Computed values

According to DFT-HSE06, an O vacancy near the interface of HfO2/SiO2 on the (001) surface of Si (0.1 Å into the amorphous HfO2 from interface 3, the second interface of SiO2 with HfO2, at a site bonded to 2 Hf + 1 Si, Fermi level at the VBM of Si, against O2 molecules) (remark: one site in one model; not checked against measurements) has a formation energy for a defect charge of +1 of 6.43 eV and a formation energy for a defect charge of 0 of 5.46 eV.

At the RPBE on r2SCAN geometries level, Cr on Au's site in AuAl2 in Fm-3m (rich limits set by the pure elements or spontaneous vacancies, ignoring other compounds) (remark: not checked against measurements) shows a Cr impurity formation energy in the Au-rich limit, referenced to bulk Cr of 2.71 eV and a Cr impurity formation energy in the Al-rich limit, referenced to bulk Cr of 1.45 eV.

At the PBEsol on HSE06 geometries level, N incorporated on the O sublattice paired with Ti incorporated on the Mg sublattice (N(O)–Ti(Mg)) in MgO (charge +2, spin 1/2, about C2v symmetry, nucleus: O with 6 Mg at 2.09 to 2.16 Å, 2.91 Å from the atom with the most spin, mean of 2 alike) shows a ¹⁷O Fermi contact term of -6.31 MHz, an anisotropic ¹⁷O hyperfine coupling constant b (A∥ = a + 2b) of -12.4 MHz, a ¹⁷O nuclear quadrupole coupling e²Qq/h of -1.38 MHz and a N↑ − N↓ in the atom's Voronoi cell of 0.078 electrons.

At the HSE06 on r2SCAN geometries level, an O atom (neighbours Ga at 1.89 Å (which has 4 O), Ga at 1.97 Å (4 O), Ga at 2.02 Å (4 O); 2.01 Å from the defect) at an O vacancy (charge +1; the missing O was bonded to 3 Ga; nearest metals Ga at 1.9 Å, Ga at 2.2 Å, Ga at 3.1 Å, Ga at 3.1 Å and Ga at 3.2 Å) in amorphous Ga2O3 (remark: a learned potential made the glass; this form is never the stable one in HSE06) shows a s-orbital spin population in the atom's PAW sphere of 0.012 electrons and a p-electron spin moment of the atom within its PAW sphere of 0.072 electrons.

According to r2SCAN molecular dynamics, one impact of a neutral 50 eV Ar atom on bare Mo(110) (incident along the normal, aimed at a point 0.1 Å from the middle of the widest gap between the top atoms, on a line that passes 1.56 Å from Mo at the top and 1.72 Å from Mo at the top, slab at 0 K) (remark: one trajectory, not a mean) has a final kinetic energy E_k of the atoms left behind after a 550 fs simulation of 9.68 eV, a potential energy change at the end of the simulation (550 fs) of 16.02 eV and an accumulated damping loss E_damp to the surrounding solid at the last time step (t = 550 fs) of 21.69 eV.

At the r2SCAN+rVV10 level, polar orthorhombic (Pca21) Hf0.5Zr0.5O2 with Zn on 3.12% of the cation sites and compensating vacancies on 1.56% of the O sites (clamped to the polar phase's (001) plane at +2% biaxial strain, in its own lowest orientation, one quasi-random Zr16Hf15ZnO63 cell) shows an effective coordination number of Zn of 4.9, an average bond distance of Zn to its bonded neighbors of 2.080 angstrom, an effective coordination number of Hf of 6.6, an average bond distance of Hf to its bonded neighbors of 2.134 angstrom, an effective coordination number of Zr of 6.5 and an average bond distance of Zr to its bonded neighbors of 2.150 angstrom.

At the PBEsol on HSE06 geometries level, P on Si's site next to a vacancy of Si in ZrSiO4 in I41/amd (charge 0, spin 1/2, about Cs symmetry, nucleus: Si with 4 O at 1.62 to 1.64 Å, 3.38 Å from the atom with the most spin) shows a N↑ − N↓ in the atom's Voronoi cell of 0.000 electrons.

At the DFT-r2SCAN level, a free-standing (100) slab, 1.22 nm thick, of AlPt in P2_13 (10 atomic layers, both faces Al/Pt-terminated and cut 0.92 Å above the next Al/Pt layer, with 4.2 Cl atoms/nm² adsorbed in an ordered layer on the top face, 300 K, current along the more conductive in-plane <100> axis) (remark: not checked against measurements) shows a ballistic-limit G/W of 4.20 G₀/nm, a ballistic conductance per unit area of 0.267 ×10¹⁵ S/m², a ballistic conductance per unit area relative to bulk of 1.32, a (σ/τ)/(σ/τ)_bulk at equal constant τ of 1.07 and a G_bal/G_bal,clean along the same crystal direction of 0.840.